compound	space group	theory	remark	enthalpy of mixing ΔH_mix with respect to pure P63/mmc zirconium and P63/mmc zinc [meV/atom]
ZrZn3	P63/mmc, no. 194	MACE-MPA-0 (machine-learned potential)	doubtful: the cell and its end members may not have kept one structure	-288.7